Computed values

With r2SCAN meta-GGA, we obtain for Ag2BaGeSe4 in I222 a ρ_calc of 5.67 g/cm³, an energy relative to competing phases of -26 meV per atom and a cohesive energy of the solid of 3.57 eV atom⁻¹. Measurements on Ag2BaGeSe4 (I222) find a density of 5.687 g/cm³ (orthorhombic, calculated from X-ray cell).

Calculations on SbAsI3Br3 in R3 with r2SCAN+rVV10 yield a ρ_calc of 4.55 g/cm³ and a cohesive energy of the solid of 2.24 eV atom⁻¹.

With r2SCAN+rVV10, we obtain for Al2GeI2 in I-4m2 a ρ_calc of 4.00 g/cm³, an energy relative to competing phases of 13 meV per atom and a cohesive energy of the solid of 3.27 eV atom⁻¹.

With r2SCAN meta-GGA, we obtain for YbNiZnSi2 in I-4m2 a ρ_calc of 7.54 g/cm³, an energy relative to competing phases of 30 meV per atom, a cohesive energy of the solid of 4.09 eV atom⁻¹ and a N(E_F) of 0.57 per eV per atom.

Calculations on SrSeBr in P2_1/c with r2SCAN meta-GGA yield a ρ_calc of 4.63 g/cm³, an energy relative to competing phases of 18 meV per atom and a cohesive energy of the solid of 3.87 eV atom⁻¹.

Calculations on ZnGeAsP in I2_12_12_1 with r2SCAN meta-GGA yield a ρ_calc of 4.78 g/cm³ and an energy relative to competing phases of 8 meV per atom.

With r2SCAN meta-GGA, we obtain for KTaN2 in P4/nmm a ρ_calc of 6.08 g/cm³, an energy relative to competing phases of 103 meV per atom and a cohesive energy of the solid of 5.61 eV atom⁻¹.

With r2SCAN meta-GGA, we obtain for Ba3Sr2Ge3 in Cmcm a ρ_calc of 4.51 g/cm³, an energy relative to competing phases of 132 meV per atom, a cohesive energy of the solid of 3.21 eV atom⁻¹ and a N(E_F) of 0.20 per eV per atom.